amorphous HfO2 film surface with an areal OH density of 6.7/nm², reaction OH* + BuPO3H2 → O2P(OH)Bu* + H2O (BuPO3H2 = butylphosphonic acid), slab cell with a surface area of 1.19 nm² / r²SCAN+rVV10 (remark: one patch of a glass that a learned potential made) / QTAIM charge of the reacting Hf atom at the transition state 2.73 e / QTAIM charge of the reacting H atom at the transition state 0.66 e